atomic zinc adsorbed on ruthenium (0001) with oxygen preadsorbed at 11.8 atoms/nm², in-plane cell area 1.02 nm² by rev-vdW-DF2 -> shortest interfacial Zn–Ru bond, adsorbate Zn to surface Ru 2.65 Å